According to GGA-PBEsol, FeCoZn (space group I4mm) has a calculated band-gap energy of 0.00 eV. At the PBEsol+DMFT level, Cu3AgO4 (space group #69) shows a calculated band-gap energy of 0.00 eV. At the HSE level, a (110)-oriented slab of TiPt2Al (about 8 Å thick, with indium in place of the outermost aluminum) shows a calculated band-gap energy of 0.00 eV. According to GGA-PBEsol, a (001)-oriented surface of Ti2W2C3 (space group #12) (10.3 Å thick) has a calculated band-gap energy of 0.00 eV. According to r²SCAN, PdGa3 (space group #63) has a calculated band-gap energy of 0.00 eV. According to r²SCAN, a (001)-oriented surface of ZrMoGe (space group #62) (12.4 Å thick) has a calculated band-gap energy of 0.00 eV. According to r²SCAN, a (100)-oriented surface of Pd5In2Ge (space group #55) (14.0 Å thick) has a calculated band-gap energy of 0.00 eV. According to HSE, WMoIrAg (space group #25) has a calculated band-gap energy of 0.00 eV. According to HSE, MgZr2Au3 (space group P4/mmm) has a calculated band-gap energy of 0.00 eV. According to GGA-PBEsol, a (001)-oriented surface of Ca2FeN2 (space group #12) (16.9 Å thick) (remark: not the ground state) has a calculated band-gap energy of 0.00 eV. At the WC level, Ta2CrCo (space group #123) shows a calculated band-gap energy of 0.00 eV. According to HSE, the (001) surface of ZrNiSi2 (space group Cmcm) (13.4 Å film) has a calculated band-gap energy of 0.00 eV. At the TM level, a (010)-oriented surface of Sr3SiCl2 (space group #71) (13.2 Å thick) shows a calculated band-gap energy of 0.33 eV. At the r²SCAN level, MgVCo2 (space group P4/mmm) shows a calculated band-gap energy of 0.00 eV. At the r²SCAN level, a (100)-oriented surface of TlFeS2 (space group #12) (10.1 Å thick) (remark: not the ground state; doubtful) shows a calculated band-gap energy of 0.00 eV. According to vdW-DF-C09, a (101)-oriented surface of IrNiSn4 (space group #123) (14.5 Å thick) has a calculated band-gap energy of 0.00 eV.